DFT results

## (100) RuCoNi surface (I4mm), t_film = 10.2 Å
HSE03 results
remark: doubtful: it includes the strain energy of another functional's geometry
surface energy per unit area: 2.1 J/m²

## Si₇C₅Ge₂ (Imm2), v_Si⁰ (site 3 of 4), pure-element reservoirs, 28-atom supercell
LDA results
remark: doubtful: it includes the strain energy of another functional's geometry
ΔE_f: 1.3 eV

## Mg₁₄CoGe₁₃O₄₂ (R3)
r²SCAN results
unit cell dimension a: 13.10 Å
cell parameter along the c axis: 13.74 Å

## (101̄0) alpha-UO₃ surface (P3̄m1), t_film = 19.5 Å
r²SCAN results
E_vac − E_VBM: 7.7 eV

## Y₄Sn₃Si₅ (C2)
GGA-PBEsol results
average DOS within approximately ±0.4 eV of the Fermi level: 0.414 states/eV per atom
Hill-averaged shear modulus G_H: 20.23 GPa
E_Hill: 55.58 GPa
maximum phonon frequency at Γ (simulation cell): 414.4 cm⁻¹
ν_H: 0.374
aggregate compressional wave velocity V_P: 4.357 km s⁻¹

## SnGe3 (R-3), (11-20) surface, 5.2 Å film
LDA results
average DOS within approximately ±0.2 eV of the Fermi level: 0.386 states/eV per atom

## Sr₇H₁₂Br₂ (P6̄), S_Br (15-fold site), 1/6 substitution
vdW-DF3-opt1 results
theoretical largest energy gap near the Fermi level: 3.583 eV
theoretical HOMO-LUMO gap: 0.000 eV

## Sn2S3Te (P3m1)
rev-vdW-DF2 results
average DOS within approximately ±0.4 eV of the Fermi level: 0.294 states/eV per atom

## Ta₅NbW₆ (Immm), v_W⁰ (next to 1 Nb and 7 Ta), 24-atom host supercell
r²SCAN results
avg. 1NN radial relaxation around the defect (+ outward, − inward): -0.061 Å
maximum host-atom displacement Δr_max: 0.066 Å

## (010) Li₂CaBr₄ surface (C2/m), t_film = 8.5 Å
GGA-PBEsol results
conduction band minimum below the vacuum level: 2.4 eV

## Ir₅Co₃ (Cmmm), v_Co⁰ (next to 2 Co and 10 Ir), Ir-rich environment, 32 atoms per supercell
r2SCAN+rVV10 results
ΔE_f: 2.2 eV

## LiSrBi (P4/nmm)
GGA-PBEsol results
bulk modulus B_0: 32 GPa

## Sr₆Si₂SO (C2/m)
vdW-DF results
remark: doubtful: the cell and its end members may not have kept one structure
mixing enthalpy with respect to Imma Sr₃SiO and Imma Sr₃SiS: 25.78 meV atom⁻¹

## Ni₂Sn₃ (R3̄c)
MACE-MPA-0 (machine-learned potential) results
enthalpy of formation: -0.2 eV/atom

## AlGaPbBr₆ (R3)
rev-vdW-DF2 results
effective mass of electrons: 0.46 m_e

## (010) Hf₂RuSi₂ surface (C2/m), t_film = 8.0 Å
r²SCAN results
average distance from each atom to its closest neighbor: 2.490 Å
vertical distance between the film's topmost and bottommost nuclei: 6.665 Å
shortest nearest-neighbor distance: 2.311 Å

## (001) Y₆Ru₅Ag surface (Immm), t_film = 14.3 Å
r²SCAN results
average DOS within approximately ±0.2 eV of the Fermi level: 0.724 states/eV per atom

## (001) Zr₃Al₂O surface (P4₁32), t_film = 7.3 Å
r²SCAN results
average DOS within approximately ±0.2 eV of the Fermi level: 0.623 states/eV per atom

## SrRu₂O₆ (P3̄1m), C_O, doped with 5.56% carbon
GGA-PBEsol results
remark: doubtful: the moment doesn't fit the electron count, so bands are partly filled on this k-mesh
net μ_spin per cell: 0.730 Bohr magnetons
maximum site-projected spin moment: 0.222 Bohr magnetons

## TaRuCu2 (I4/mmm), (100) surface, 7.3 Å film
N12 results
workfunction: 4.2 eV

## NiPdAuZn (Pmmm)
HSE results
remark: doubtful: the cell isn't fully relaxed
magnetization M: 0.2 μB per atom

## (001) BaMgS₂ surface (Pnma), t_film = 13.8 Å
r²SCAN results
remark: doubtful: the cell's symmetry or starting geometry may have kept it from a lower structure
E_vac − E_VBM: 5.8 eV

## Ca2Al2O5 (Ima2), Pd substituting for Ca, 1 in 8
GGA-PBEsol results
theoretical HOMO-LUMO gap: 0.418 eV

## C40 CrSi2 (P6222), Te substituting for Cr, 16.7% Te
HSE results
theoretical HOMO-LUMO gap: 0.000 eV